First-principles data

SevenNet-0 (machine-learned potential) gives monoclinic SnLiNaO3 in C2, no. 5 an E_f of -1.75 eV atom⁻¹. hybrid DFT (HSE06) gives orthorhombic ordered Cs0.5Rb0.5Se in Pmc21, no. 26 a calculated direct gap Eg,dir of 2.293 eV. DFT (PBEsol) predicts that Cu3Au-type SnPt3 (under biaxial strain of -2% in the (001) plane) has a density of states within about 0.2 eV of the Fermi energy of 0.286 states/eV per atom, an average band velocity magnitude at EF of 3.314 10⁵ m/s, an elastic strain energy of 11.00 meV atom⁻¹ and an average of the two in-plane principal stresses (tension taken as positive) of -5.809 GPa. DFT (r2SCAN) predicts that hexagonal CoHfP in P-6m2, no. 187 has an E_f of -1.01 eV atom⁻¹. PET-OMat-S (machine-learned potential) gives orthorhombic ordered Ge0.75Si0.25O2 in Pmmm, no. 47 an average lattice thermal conductivity at room temperature of 27.84 W/m·K and an orientation-averaged phonon thermal conductivity at room temperature for isotopically pure material of 28.91 W/m·K. DFT (r2SCAN) predicts that SnHf2SiO8 in C2/m has an E_f of -3.05 eV atom⁻¹. r2SCAN+SOC gives SnGeS4 in P21 an E_f of -0.35 eV atom⁻¹. hybrid DFT (HSE06) gives rhombohedral Al3GaAs3P in R3m, no. 160 a calculated direct gap Eg,dir of 2.044 eV.